| formula | symmetry | system | theory | remark | result |
|---|---|---|---|---|---|
| Pt2CoRu5Al8 intermetallic | I4/mmm, no. 139 | +2% isotropic strain within the (100) plane | vdW-DF2 | - | density of electronic states g(E) within roughly 0.4 eV on either side of the Fermi level 0.493 states/eV per atom |
| Fe2TlTe3 (iron thallium telluride) | Cmcm, no. 63 | ↑↑ spin arrangement | LDA (VWN) | - | density of electronic states g(E) within roughly 0.4 eV on either side of the Fermi level 0.827 states/eV per atom; near-EF spin polarization -9.34 %; highest spin moment of any atom 1.600 μ_B |
| Cu3AgO4 | Fmmm | - | DFT-PBEsol | doubtful: the average over energy may be far from the value at the Fermi level itself, and can even change the other way | density of electronic states g(E) within roughly 0.4 eV on either side of the Fermi level 0.528 states/eV per atom |
| CdGeAs2 | Ama2 | - | DFT-r2SCAN | - | density of electronic states g(E) within roughly 0.4 eV on either side of the Fermi level 0.173 states/eV per atom |
| ordered Mo0.25W0.75Te2 | Cm, no. 8 | - | rVV10 | - | density of electronic states g(E) within roughly 0.4 eV on either side of the Fermi level 0.307 states/eV per atom; relative energy E_rel (reference: Pm ordering) -0.332 meV per atom |
| Ti3TaC3 (titanium tantalum carbide) | Cmcm, no. 63 | +1.6% isotropic strain within the (010) plane | AM05 | - | density of electronic states g(E) within roughly 0.4 eV on either side of the Fermi level 0.387 states/eV per atom |
| Sr3Ru2O7 (strontium ruthenium oxide) | I4/mmm, no. 139 | -1% isotropic strain within the (110) plane | DFT-PBEsol | - | density of electronic states g(E) within roughly 0.4 eV on either side of the Fermi level 0.452 states/eV per atom; near-EF spin polarization -18.38 %; highest spin moment of any atom 1.039 μ_B; elastic strain energy 1.796 meV per atom; mean in-plane stress σ∥ (positive = tensile) -2.570 GPa |
| Ag12In3Bi intermetallic | Im-3m, no. 229 | ε_[001] = -3.6%, uniaxial | BLYP | doubtful: the k-mesh, or the interpolation on it, may be too coarse | density of electronic states g(E) within roughly 0.4 eV on either side of the Fermi level 0.307 states/eV per atom |
| PdSe2 (palladium selenide) | C2/m, no. 12 | - | DFT-r2SCAN | - | density of electronic states g(E) within roughly 0.4 eV on either side of the Fermi level 0.372 states/eV per atom |
| HfMo6P4 | P-6m2 | - | SG4 | - | density of electronic states g(E) within roughly 0.4 eV on either side of the Fermi level 0.673 states/eV per atom |
| NbRu5CoAl5 intermetallic | I-4m2, no. 119 | under 12 GPa | DFT-HSE06 | - | density of electronic states g(E) within roughly 0.4 eV on either side of the Fermi level 0.312 states/eV per atom |
| CdMgRh8Sn2Zn4 | I4/mmm, no. 139 | - | DFT-PBEsol | - | density of electronic states g(E) within roughly 0.4 eV on either side of the Fermi level 0.365 states/eV per atom; Hill-averaged shear modulus GH 77.73 GPa; Hill-averaged Young's modulus 204.1 GPa; elastic modulus C11 254.3 GPa; elastic modulus C12 150.3 GPa; elastic modulus C13 143.8 GPa |
| Bi5SnS5 | C2/m | - | LDA (VWN) | - | density of electronic states g(E) within roughly 0.4 eV on either side of the Fermi level 0.406 states/eV per atom |
| AlN2Ti3 MAX phase | - | - | DFT-PBEsol | - | density of electronic states g(E) within roughly 0.4 eV on either side of the Fermi level 0.450 states/eV per atom; Hill-averaged shear modulus GH 135.3 GPa; Hill-averaged Young's modulus 327.8 GPa; elastic modulus C11 362.5 GPa; elastic modulus C12 86.37 GPa; elastic modulus C13 116.7 GPa |
| N2Si2Ti3V | P-3m1, no. 164 | at the lattice parameters of Ti3VAl2N2 | N12 | - | density of electronic states g(E) within roughly 0.4 eV on either side of the Fermi level 0.617 states/eV per atom |
| AsC3In5 | P63mc, no. 186 | - | DFT-HSE06 | - | density of electronic states g(E) within roughly 0.4 eV on either side of the Fermi level 0.071 states/eV per atom |
| Bi2GaMgMn4Pd8 | C2/m, no. 12 | - | DFT-r2SCAN | - | density of electronic states g(E) within roughly 0.4 eV on either side of the Fermi level 0.360 states/eV per atom; near-EF spin polarization -10.84 %; Hill-averaged shear modulus GH 25.05 GPa; Hill-averaged Young's modulus 69.97 GPa; highest spin moment of any atom 4.297 μ_B; Poisson's ratio (Voigt–Reuss–Hill average) 0.397 |
| NbSn4S8Se2 | P3m1 | +4.5% shear strain between [11-20] and [0001] | DFT (LDA) | - | density of electronic states g(E) within roughly 0.4 eV on either side of the Fermi level 0.177 states/eV per atom |
| Pd6HfGe4 (palladium hafnium germanide) | P-6m2, no. 187 | - | vdW-DF2 | - | density of electronic states g(E) within roughly 0.4 eV on either side of the Fermi level 0.466 states/eV per atom |
| Ta6CrOsRu4 intermetallic | Immm, no. 71 | under 3 GPa | DFT-r2SCAN | - | density of electronic states g(E) within roughly 0.4 eV on either side of the Fermi level 0.815 states/eV per atom |
| Ge7Si2Sn3 | Cm, no. 8 | -1% isotropic strain within the (010) plane | DFT-PBEsol | - | density of electronic states g(E) within roughly 0.4 eV on either side of the Fermi level 0.123 states/eV per atom; elastic strain energy 2.202 meV per atom; mean in-plane stress σ∥ (positive = tensile) -1.368 GPa |
| FeSnPb2O6 (iron tin lead oxide) | R3, no. 146 | - | r2SCAN+rVV10 | - | density of electronic states g(E) within roughly 0.4 eV on either side of the Fermi level 0.214 states/eV per atom; near-EF spin polarization 98.81 %; highest spin moment of any atom 3.458 μ_B |
| BaAu2 intermetallic | Imma, no. 74 | at the lattice parameters of BaHg2 | DFT-HSE06 | - | density of electronic states g(E) within roughly 0.4 eV on either side of the Fermi level 0.287 states/eV per atom; Hill-averaged shear modulus GH 13.77 GPa; Hill-averaged Young's modulus 34.35 GPa; Poisson's ratio (Voigt–Reuss–Hill average) 0.247; longitudinal sound velocity vl (polycrystalline) 2.110 km/s; transverse sound velocity vt of the polycrystalline aggregate 1.223 km/s |
| Pt16BiAs (platinum bismuth arsenide) | C2/m, no. 12 | - | DFT-r2SCAN | - | density of electronic states g(E) within roughly 0.4 eV on either side of the Fermi level 0.938 states/eV per atom; Hill-averaged shear modulus GH 43.80 GPa; Hill-averaged Young's modulus 123.7 GPa; Poisson's ratio (Voigt–Reuss–Hill average) 0.412; longitudinal sound velocity vl (polycrystalline) 3.835 km/s; transverse sound velocity vt of the polycrystalline aggregate 1.486 km/s |